{"compound": "Lu2CTe", "space_group": "R-3m", "method": "r2SCAN meta-GGA", "formation energy [eV per atom]": -1.05}